First-principles data

According to r2SCAN+U, trigonal AlMo2(BO3)3 [P-3c1, #165] has a total magnetic moment per atom of 0.00 μ_B/atom.

According to r2SCAN+U, hexagonal Cu5FeSc6O13 [P-6m2, #187] has a total magnetic moment per atom of 0.00 μ_B/atom.

According to r2SCAN meta-GGA, tetragonal TiMn2Rh [P4mm, #99] has a total magnetic moment per atom of 0.01 μ_B/atom.

At the r2SCAN meta-GGA level, hexagonal TmTe [P63/mmc, #194] (remark: 4f moments left out) shows a total magnetic moment per atom of 0.23 μ_B/atom.

According to r2SCAN+rVV10, tetragonal Mo5NiP2 [P-4, #81] has a total magnetic moment per atom of 0.00 μ_B/atom.

According to r2SCAN meta-GGA, Zr7B3 [Cmcm] (remark: the magnetic order is undecided) has a total magnetic moment per atom of 0.05 μ_B/atom.

At the r2SCAN+rVV10 level, orthorhombic SrYO2 [Pca21, #29] shows a total magnetic moment per atom of 0.00 μ_B/atom.

According to r2SCAN+U, trigonal SrMnO2 [P3m1, #156] has a total magnetic moment per atom of 0.00 μ_B/atom.

According to r2SCAN meta-GGA, monoclinic Ni5B3 [C2/m, #12] has a total magnetic moment per atom of 0.00 μ_B/atom.

At the r2SCAN meta-GGA level, monoclinic Pb3(PO4)2 [C2/c] shows a total magnetic moment per atom of 0.00 μ_B/atom.

At the r2SCAN meta-GGA level, spinel MgTi2S4 [Fd-3m, #227] (remark: the magnetic order is undecided) shows a total magnetic moment per atom of 0.29 μ_B/atom.

At the r2SCAN meta-GGA level, Hf2MoC3 [P-3m1] shows a total magnetic moment per atom of 0.00 μ_B/atom.

At the HSE06 hybrid DFT level, monoclinic Na21CaZr12O35(NO2) [Cm, #8] shows a total magnetic moment per atom of 0.00 μ_B/atom.

According to HSE06+D3, trigonal Cd7GeTe8 [P3m1, #156] has a total magnetic moment per atom of 0.00 μ_B/atom.

According to r2SCAN meta-GGA, trigonal V7CrGa4N4 [P-3m1, #164] has a total magnetic moment per atom of 0.00 μ_B/atom.

According to r2SCAN+rVV10, rhombohedral Bi3S5 [R-3m, #166] (remark: the magnetic order is undecided) has a total magnetic moment per atom of 0.06 μ_B/atom.

At the r2SCAN meta-GGA level, orthorhombic Sr2RhSe3F [Pca21, #29] shows a total magnetic moment per atom of 0.00 μ_B/atom.

According to r2SCAN meta-GGA, monoclinic KSr2Be2(BC4O12)(CO3)2 [C2, #5] has a total magnetic moment per atom of 0.00 μ_B/atom.

At the r2SCAN meta-GGA level, monoclinic CaHg2O3 [C2/m, #12] shows a total magnetic moment per atom of 0.00 μ_B/atom.

At the r2SCAN+rVV10 level, monoclinic Ru2AgP3 [P21/m, #11] shows a total magnetic moment per atom of 0.00 μ_B/atom.

According to r2SCAN meta-GGA, CaZnHf2N4 [Pm] has a total magnetic moment per atom of 0.00 μ_B/atom.

According to DFT (PBEsol), cubic PdBe2 [Fd-3m, #227] has a total magnetic moment per atom of 0.00 μ_B/atom.

At the r2SCAN+rVV10 level, trigonal NaIn4As3 [P-3m1, #164] shows a total magnetic moment per atom of 0.00 μ_B/atom.

According to r2SCAN+rVV10, rhombohedral BiAsTeSe2 [R3m, #160] has a total magnetic moment per atom of 0.00 μ_B/atom.